With PBE+D3(BJ), we obtain for NbSnS4 (niobium tin sulfide) [P2/m, monoclinic] (uniaxial strain ε = -0.75% along [010]) (remark: doubtful) an energy relative to the unstrained cell of 0.329 meV/atom. With PET-OMAD-S (machine-learned potential), we obtain for InGaO3 (indium gallium oxide) [R32, rhombohedral] (+3% equibiaxial strain in (10-10), other strain components zero) an energy relative to the unstrained cell of 23.30 meV/atom and a mean in-plane stress, positive in tension of 10.35 GPa.